{"compound": "Si(001)-(2×1):Br surface, apart from the reacting sites", "system": "reaction SiH4(g) → SiH3* + H* (dissociative adsorption) at the two atoms of one dimer (bare Si and bare Si), 2.36 nm² cell", "method": "r²SCAN+rVV10", "Si-Si distance at the transition state (a bond that the reaction forms) [Å]": 2.84, "H-Si distance at the transition state (a bond that the reaction forms) [Å]": 1.58, "Si-H distance at the transition state (a bond that the reaction breaks) [Å]": 1.77, "lower bound on the transition state's imaginary frequency [cm-1]": 198}